Computed values

When a sheet of MoSSe (-0.8% uniaxial strain in its plane, at right angles to a shortest lattice vector) is calculated with GFN1-xTB (tight binding), the average electron effective mass is 0.57 m_e.

When YInAlGaO6 (R3) (+0.5% biaxial strain in the (0001) plane) is calculated with DFT (PBEsol), the average electron effective mass is 0.32 m_e.